| crystal | space group | case | method | remark | result |
|---|---|---|---|---|---|
| Co2AgPd | No. 187 | +1.6% uniaxial strain along [1-100], other dimensions held | DFT-PBE | - | density of states within about 0.4 eV of the Fermi level 1.138 states/eV per atom; spin polarisation near the Fermi level -73.64 %; largest spin moment on one atom 1.953 μB; energy relative to the unstrained cell 2.629 meV/atom; uniaxial stress, positive in tension 3.742 GPa |
| Ga2AlPAs2 | No. 156 | - | MACE-MPA-0 (machine-learned potential) | - | bulk modulus 76 GPa |
| FeNiGe | P63/mmc | +0.8% biaxial strain in the (11-20) plane | DFT (LDA) | doubtful | volume 11 Å³ per atom |
| SnZrBi2Br2 | - | sheet | DFT-PBEsol | - | work function 4.3 eV |
| Cd2Zn3S5 | R3m | -3% biaxial strain in the (11-20) plane | WC | - | volume 21 Å³ per atom |
| Si6C5Ge | No. 8 | +1.6% uniaxial strain along [001] | DFT-PBE | - | density of states within about 0.4 eV of the Fermi level 0.088 states/eV per atom |
| MoCr2Si6 | C222 | - | MACE-MPA-0+D3(BJ) (machine-learned potential) | - | volume 12 Å³ per atom |
| Pb2HfNbO6 | No. 123 | +2.25% biaxial strain in the (100) plane | CHGNet 0.3.0 (machine-learned potential) | - | energy relative to the unstrained cell 11.28 meV/atom; mean in-plane stress, positive in tension 5.631 GPa |
| InB7N8 | No. 38 | at 1 GPa | rev-vdW-DF2 | - | longest distance from N to its first shell of neighbours 1.571 Å; change in volume -2.555 % |
| GeTiO4 | Pmn21 | - | DFT-PBEsol | - | mean electron mass 0.64 electron masses |
| Y2Ni12As7 | P-6 | +2% biaxial strain in the (0001) plane, other dimensions held | PET-OMat-S (machine-learned potential) | - | energy relative to the unstrained cell 10.90 meV/atom; mean in-plane stress, positive in tension 6.015 GPa |
| TiSiO4 | No. 186 | -0.5% biaxial strain in the (0001) plane | DFT-PBEsol | - | lattice constant a 5.581 Å; lattice constant c 9.199 Å; density 1.873 g/cm³; mean distance to the nearest neighbour 1.659 Å; shortest distance from O to its first shell of neighbours 1.632 Å; longest distance from O to its first shell of neighbours 1.802 Å |
| Y2Sc2GaN5 | No. 8 | - | DFT-PBEsol | - | density 5.488 g/cm³; mean distance to the nearest neighbour 2.171 Å; lattice constant a 10.17 Å; lattice constant b 4.636 Å; lattice constant c 7.201 Å; β of the conventional cell 133.4 ° |
| TaRuIrCo | No. 47 | - | DFT-PBE | - | density of states within about 0.2 eV of the Fermi level 0.851 states/eV per atom; mean Fermi velocity 3.858 10⁵ m/s |
| ordered InP0.5As0.5 | No. 115 | +1.2% biaxial strain in the (001) plane | PET-MAD-S 1.6+D3(BJ) (machine-learned potential) | - | lowest optical phonon at the zone centre (negative if imaginary) 61.25 cm⁻¹ |
| GaAl5N3P3 | No. 156 | - | revPBE+D3(BJ) | - | calculated band gap 0.0 eV |